Simulation summary

MnCo<sub>3</sub>Pd (Imm2, no. 44), -3.6% biaxial strain in the (010) plane by PBEsol (remark: doubtful) → electronic density of states near the Fermi level (within about 0.2 eV) 1.293 states/eV per atom, spin polarization near the Fermi level -24.51 %, maximum atom-resolved spin moment 1.430 μ_B, ΔE vs. the undeformed cell 29.65 meV atom⁻¹, ⟨σ<sub>∥</sub>⟩ (tension positive) -12.62 GPa